{"compound": "In2GaAlAs4", "space_group": "I-4", "system": "with the lattice vectors of In2GaAlP4", "method": "r2SCAN0", "calculated smallest direct gap [eV]": 2.786}
{"compound": "CdHg2ZnS4", "space_group": "I-42m", "method": "PET-OMAD-S (machine-learned potential)", "lowest optical phonon at the zone centre (negative if imaginary) [cm⁻¹]": 32.80}
{"compound": "Si2STeSe2", "space_group": "Cm", "method": "PET-OMAD-S+D3(BJ) (machine-learned potential)", "shear modulus (Hill average) [GPa]": 8.57, "Young's modulus (Hill average) [GPa]": 22.18, "highest zone-centre vibration of the computed cell [cm⁻¹]": 526.4, "energy of mixing from Si2SSe3 and Si2STe3 in the Cm structure [meV/atom]": 11.10, "Poisson's ratio (Hill average)": 0.295}
{"compound": "B1 yttrium nitride", "system": "[001] axis strained by +3%, remaining dimensions unchanged", "method": "PBEsol", "energy relative to the unstrained cell [meV/atom]": 12.08, "uniaxial stress, positive in tension [GPa]": 8.724}